First-principles data

When ordered AlAs0.5Sb0.5 [P3m1, No. 156] (at p = 1 GPa) is calculated with GGA-PBEsol, the cell volume per atom is 25.5 Å³/atom.

We ran PBEsol+SOC on Fe5SiAs [P4/mmm] (-3% biaxial strain in the (001) plane) and found that its computed E_gap is 0.00 eV.

We ran vdW-DF2 on SnCs2Cl4Br2 [C2/m, No. 12] (remark: doubtful) and found that its m_h* (harmonic average over directions) is 2.431 mₑ.

When IrAgNiCo [Pmm2, No. 25] ([010] axis strained uniaxially by -1%) is calculated with PBEsol+DMFT, the long-time d-shell moment in the paramagnet (maximum over sites) is 1.179 μ_B, the maximum instantaneous local moment of a d shell is 1.763 μ_B and the quasiparticle mass renormalisation is 2.568.